| Crystal | Symmetry | System | Functional | Remark | Result |
|---|---|---|---|---|---|
| β-Si3N4(0001) with 6.0 NH2 and 6.0 NH per nm² | - | surface N atom (bonded to 2 H and Si, and to Hf of the adsorbate; donating an H bond to N; level with the adsorbate-free surface's top heavy atom) beside intact adsorbed Hf(OMe)4, coverage 0.67 per nm² | HSE06 ΔSCF on r2SCAN+rVV10 geometries | its lab check passed, but had no case like this | binding energy E$_{b}$ of the nitrogen 1s level with respect to the vacuum level of the surface without adsorbates (calibrated to one measured line) 402.52 eV; ΔBE(N 1s) vs. the substrate peak 2.08 eV |
| cubic Ta | Im$\bar{3}$m | constant hydrostatic P = −2 GPa, tension ∥ [111], other σ$_{ij}$ relaxed, σ and ε referenced to the state under P alone | DFT (r2SCAN) | the structure may change to another form before the highest stress; past the first instability in r2SCAN | tensile Cauchy stress σ at a strain of 35% 28.9 GPa; tensile Cauchy stress σ at a strain of 37.5% 29.1 GPa; tensile Cauchy stress σ at a strain of 40% 28.8 GPa; tensile Cauchy stress σ at a strain of 42.5% 27.4 GPa |
| amorphous In-Ga-Zn oxide (In:Ga:Zn = 1:1:2) | - | O atom (bonded to 1 Ga and 2 Zn; 3.18 Å from the defect) at an O vacancy (charge 0; the missing O was bonded to 1 In, 1 Ga and 2 Zn; nearest metals Zn at 1.6 Å, In at 1.9 Å, Zn at 2.3 Å, Ga at 2.5 Å and Zn at 3.2 Å) | DFT (r2SCAN) | not checked against measurements; a learned potential made the glass; it may ionize in a larger cell; includes a lasting rearrangement of the glass; with the core hole its sign may differ | O 1s BE shift (initial state only) vs. mean O BE of the defect-free film -0.83 eV; initial-state O 1s core-level binding energy shift relative to the same atom in the defect-free structure -0.15 eV |
| scandium-doped wurtzite AlN (16.7% of cation sites) | - | (0001) layer biaxially strained by +2%, one quasi-random Al$_{40}$Sc$_{8}$N$_{48}$ structure, one polar domain | DFT (LDA) | not checked against measurements | e33 2.85 C/m2; e31 -0.69 C/m2; e15 -0.19 C/m2; e31,f -2.42 C/m2 |